DFT results

According to PET-OMat-S (machine-learned potential), zirconium replacing scandium in Sc2IrCu (#225) (sublattice concentration 1/16) has a substitution energy of 0.2 eV.
At the PET-OMat-S (machine-learned potential) level, Ti5CuAl4 (P4/mmm) shows an energy of formation of -0.3 eV per atom.
According to r²SCAN, the D022 NbAl3 (100) surface (#139) (7.6 Å thick) has a surface energy of 2.2 J/m².
According to r²SCAN, the TaMoN (010) surface (#8) (7.3 Å thick) has a calculated band gap of 0.0 eV.
At the optB88-vdW level, palladium replacing iridium (site 1 of 3) in La2ScIr4Sb3 (#21) (sublattice concentration 1/12) (remark: doubtful: it includes the strain energy of another functional's geometry) shows a substitution energy of -0.7 eV.
According to SevenNet-0 (machine-learned potential), La4Cu2O (I4/mmm) (remark: doubtful: it relaxed to a cell whose proportions differ from the given one's by over 8%; without LO-TO splitting) has a top optical phonon of 223 cm⁻¹.
At the HSE06 level, the Ba4Sr4Ca5 (101) surface (#87) (16.5 Å thick) shows a density of states within about 0.2 eV of the Fermi level of 1.156 states/eV per atom.
At the r²SCAN level, the (001) surface of Sr3GeO (Pnma) (14.1 Å film) (remark: doubtful: the cell's symmetry or starting geometry may have kept it from a lower structure) shows a calculated band gap of 0.2 eV.
At the HISS level, the (110) surface of Ga2PSb (I-42d) (4.1 Å film) shows an electron affinity of 3.5 eV.
At the HISS+SOC level, a neutral S vacancy (site 2 of 4) in ZrWMo2S8 (P-6m2) (36-atom cell) shows a density of states within about 0.4 eV of the Fermi level of 0.100 states/eV per atom.
At the MACE-MPA-0 (machine-learned potential) level, Ca2RuH6 (#225) shows a volume of 11 Å³ per atom.
At the LDA level, the (100) surface of PtPd5 (C2/m) (9.0 Å film) shows a density of states within about 0.2 eV of the Fermi level of 2.224 states/eV per atom.
According to rev-vdW-DF2, the Ca3Ag2Zn (100) surface (#65) (7.7 Å thick) (remark: doubtful: it includes the strain energy of another functional's geometry) has a surface energy of 0.8 J/m².
According to r²SCAN, a neutral Ag vacancy in Ca3PdAg2 (P4/mmm) (24-atom cell) has a mean outward shift of the defect site's first shell of neighbours of 0.005 Å and a largest shift of a host atom of 0.061 Å.
According to r2SCAN+SOC, neutral germanium on the nitrogen site in Ta3GeN (#63) (30-atom supercell, elemental reference states) (remark: doubtful: it includes the strain energy of another functional's geometry) has a defect formation energy of 5.5 eV.
According to LDA, Mg substituting for Sn in Ca3CoIn3Sn2 (P-62m) (1 in 6) (remark: doubtful: it includes the strain energy of another functional's geometry) has a substitution energy of 1.0 eV.